Calculations on Ni5Pt4Fe2Mn (Pmm2, No. 25) with LDA yield an a of 3.621 angstrom, a length of lattice vector b of 3.640 angstrom, a unit cell dimension c of 10.98 angstrom, a density of 14.23 g/cm3, a mean nearest-neighbour (NN) spacing of 2.539 angstrom and a minimum first-shell coordination distance d_min of Fe of 2.512 angstrom. Calculations on AgIrW2 (Pmm2, No. 25) with PBE yield an a of 2.784 angstrom, a length of lattice vector b of 4.534 angstrom, a unit cell dimension c of 4.967 angstrom, a density of 17.69 g/cm3, a mean nearest-neighbour (NN) spacing of 2.780 angstrom and a minimum first-shell coordination distance d_min of Ir of 2.784 angstrom. Calculations on ZrPd4AuZn2 (R-3m) (at 5 GPa) with PBE yield an a of 4.459 angstrom, a unit cell dimension c of 21.84 angstrom, a density of 11.19 g/cm3, a mean nearest-neighbour (NN) spacing of 2.692 angstrom, a minimum first-shell coordination distance d_min of Zr of 2.651 angstrom and a longest Zr–X distance (X = first-shell neighbor) of 2.727 angstrom. With PBEsol, we obtain for HgSiBi2 (P3m1) (at 3 GPa) an a of 4.432 angstrom, a unit cell dimension c of 7.467 angstrom, a density of 8.454 g/cm3, a mean nearest-neighbour (NN) spacing of 2.684 angstrom, a minimum first-shell coordination distance d_min of Hg of 2.766 angstrom and a longest Hg–X distance (X = first-shell neighbor) of 2.828 angstrom. With PBEsol, we obtain for Ni3SeO6 (R3) (remark: not the ground state) an a of 4.972 angstrom, a unit cell dimension c of 13.42 angstrom, a density of 6.085 g/cm3 and a mean nearest-neighbour (NN) spacing of 1.909 angstrom. Calculations on RuCoNiSi6 (Imm2) (+0.5% biaxial strain in the (001) plane) with PBE yield an a of 3.831 angstrom, a length of lattice vector b of 5.623 angstrom, a unit cell dimension c of 11.52 angstrom, a density of 5.181 g/cm3, a mean nearest-neighbour (NN) spacing of 2.342 angstrom and a minimum first-shell coordination distance d_min of Si of 2.321 angstrom. Calculations on GeBiSbSe4 (I-4m2, No. 119) with PBEsol yield an a of 5.712 angstrom, a unit cell dimension c of 11.28 angstrom, a density of 6.490 g/cm3, a mean nearest-neighbour (NN) spacing of 2.798 angstrom, a minimum first-shell coordination distance d_min of Se of 2.731 angstrom and a longest Se–X distance (X = first-shell neighbor) of 2.910 angstrom. With PBEsol, we obtain for Bi4Cd4CaSr (P2/m, No. 10) ((001) plane strained biaxially by -3%) an a of 7.486 angstrom, a length of lattice vector b of 4.661 angstrom, a unit cell dimension c of 8.494 angstrom, a density of 7.918 g/cm3, a mean nearest-neighbour (NN) spacing of 3.000 angstrom and a minimum first-shell coordination distance d_min of Bi of 2.919 angstrom.